First-principles data

r2SCAN+U+rVV10 gives ordered VI$_{1.5}$Br$_{1.5}$ (Pm) an effective mass of electrons at an angle of 17° to the normal of the ab plane of 3.5 m_0, a m$_{e}$* (17° from [100]) of 4.4 m_0 and a b-axis electron effective mass of 15 m_0.

r²SCAN predicts that Cs$_{2}$LiPdF$_{6}$ (C2/m) has a CB effective mass m$_{e}$* at 3° from the a* direction of 16 m_0 and a b-axis electron effective mass of 28 m_0.